Calculated properties

Within r2SCAN+rVV10, an isolated slab with 5 metal-atom layers built from bulk P21/c Hf₀.₅Zr₀.₅O₂ in the (-111) orientation (Hf and Zr in alternate planes, with 1 × (O added as a peroxide) on each face per 44 Å² cell) (remark: not checked against measurements) is found to have a ⟨dM–O⟩ for μ_2-O at the higher-E_vac surface of 1.98 Å, a Bader charge averaged over O atoms bound to 2 cations on the face of higher vacuum level of -1.20 e, a ⟨dM–O⟩ for μ_3-O at the higher-E_vac surface of 2.10 Å, a Bader charge averaged over O atoms bound to 3 cations on the face of higher vacuum level of -1.31 e, a ⟨dM–O⟩ for μ_4-O at the higher-E_vac surface of 2.21 Å and a Bader charge averaged over O atoms bound to 4 cations on the face of higher vacuum level of -1.36 e.
Within r2SCAN+rVV10, a nonpolar o-phase (Pbcn) ZrO₂ (001) film with 4 layers of metal ions and vacuum on both sides (indexed on a 5.0 × 5.6 × 5.2 Å cell, bare) (remark: not checked against measurements; the Pbcn crystal isn't quite a minimum; the film left that phase as it relaxed, and what it became depends on the search) is found to have a mean cation–O bond length for 2-coordinate O at the surface of 2.04 Å, an average Bader charge on surface O atoms bonded to 2 cations of -1.29 e, a mean cation–O bond length for 3-coordinate O at the surface of 2.10 Å and an average Bader charge on surface O atoms bonded to 3 cations of -1.33 e.
Within r2SCAN+rVV10, a free-standing slab model of the anatase (I41/amd) TiO₂ (112) surface containing 6 cation layers (bare) (remark: not checked against measurements) is found to have a mean cation–O bond length for 2-coordinate O at the surface of 1.84 Å, an average Bader charge on surface O atoms bonded to 2 cations of -1.08 e, a mean cation–O bond length for 3-coordinate O at the surface of 1.95 Å and an average Bader charge on surface O atoms bonded to 3 cations of -1.14 e.
Within r2SCAN+rVV10, a vacuum-separated HfO₂ (201) slab containing 5 cation planes and constructed from the antipolar orthorhombic structure (space group Pbca) (indexed on a 10.0 × 5.2 × 5.0 Å cell, bare) (remark: not checked against measurements; it may have no barrier to the lower form; only metastable) is found to have a ⟨dM–O⟩ for μ_2-O at the higher-E_vac surface of 2.00 Å, a Bader charge averaged over O atoms bound to 2 cations on the face of higher vacuum level of -1.26 e, a ⟨dM–O⟩ for μ_3-O at the higher-E_vac surface of 2.11 Å and a Bader charge averaged over O atoms bound to 3 cations on the face of higher vacuum level of -1.30 e.